We ran rev-vdW-DF2 on an ordered monolayer of the carboxylic acid C3H6O2 (R-COOH → RCOO* + ½ H2, R = ethyl) on clean TiN(100) surface (surface density 3.2 molecules per nm², 2 in each cell) and found that its number of adsorbate–surface bonds averaged over the molecules is 2 per molecule and its mean bond length between adsorbate O and surface Ti is 2.08 Å.